## Ga4Al3As7 (Imm2, no. 44), neutral Al on the Ga site (Al_{Ga}) (site 1 of 4), pure-element reservoirs, 28-atom supercell
HSE06 results
remark: doubtful: it includes the strain energy of another functional's geometry
formation energy: -0.34 eV

## Au3VSe4 (P-43m, no. 215), neutral vacant Au site (Va_{Au}), pure-element reservoirs, 32-atom supercell
SevenNet-l3i5 (machine-learned potential) results
formation energy: -0.30 eV

## ZrPd6Zn (P4/mmm, no. 123), neutral Zn on the Pd site (Zn_{Pd}) (site 2 of 2), pure-element reservoirs, 32-atom supercell
r²SCAN+rVV10 results
formation energy: -0.51 eV

## MgLaZn2In (I-4m2, no. 119), neutral Zn on the Mg site (Zn_{Mg}), pure-element reservoirs, 25-atom supercell
LDA results
remark: doubtful: it includes the strain energy of another functional's geometry
formation energy: 0.18 eV

## In5Ga2As3Sb4 (Cm, no. 8), neutral vacant As site (Va_{As}) (next to 4 In), pure-element reservoirs, 42-atom supercell
r²SCAN+D3(BJ)-ATM results
remark: doubtful
formation energy: 2.45 eV

## CuZr2Sb3 (P-4m2, no. 115), neutral vacant Sb site (Va_{Sb}) (8-fold site), pure-element reservoirs, 24-atom supercell
PET-OMat-S (machine-learned potential) results
formation energy: 2.72 eV

## ordered Sn0.4375Si0.5625 (Cm, no. 8), neutral vacant Sn site (Va_{Sn}) (site 5 of 7), in the silicon-rich limit, using a cell of 48 atoms
PBEsol results
remark: doubtful: a label or description may not fit the structure that was computed
formation energy: 0.69 eV

## La2Ir4ZnGe3 (P-4m2), neutral La vacancy, 30-atom cell, from the pure elements
vdW-DF-C09 results
remark: doubtful: it includes the strain energy of another functional's geometry
formation energy: 5.23 eV

## InGa3AsSb3 (Pmm2, no. 25), neutral vacant As site (Va_{As}), pure-element reservoirs, 32-atom supercell
SevenNet-l3i5 (machine-learned potential) results
formation energy: 1.94 eV

## TiSnPt2Se8 (C2/m), neutral Pt-on-Se antisite (site 3 of 4), 24-atom cell, from the pure elements
HSE06 results
remark: doubtful: it includes the strain energy of another functional's geometry
formation energy: 1.06 eV

## Ca3Pt6PdB2 (C2/m, no. 12), neutral vacant Pt site (Va_{Pt}) (12-fold site), pure-element reservoirs, 36-atom supercell
r²SCAN-L results
remark: doubtful: it includes the strain energy of another functional's geometry
formation energy: 2.10 eV

## K3TiNb2O9 (P-3m1, no. 164), neutral Nb on the K site (Nb_{K}) (site 2 of 2), pure-element reservoirs, 30-atom supercell
PBEsol results
formation energy: -1.40 eV

## WMoS3Se (Cm, no. 8), neutral vacant Mo site (Va_{Mo}), pure-element reservoirs, 36-atom supercell
rVV10 results
formation energy: 5.70 eV

## MgZnTe2 (Pnma), neutral Zn vacancy, 32-atom cell, from the pure elements
r²SCAN+D3(BJ) results
remark: doubtful: it includes the strain energy of another functional's geometry
formation energy: 2.76 eV

## Zr4Ti3N7 (P-1, no. 2), neutral Zr on the Ti site (Zr_{Ti}) (site 1 of 2), pure-element reservoirs, 28-atom supercell
r²SCAN+SOC results
remark: doubtful: it includes the strain energy of another functional's geometry
formation energy: 0.04 eV

## Ta2VC2Si (I4mm, no. 107), neutral vacant Si site (Va_{Si}), pure-element reservoirs, 30-atom supercell
r²SCAN+SOC results
formation energy: 1.23 eV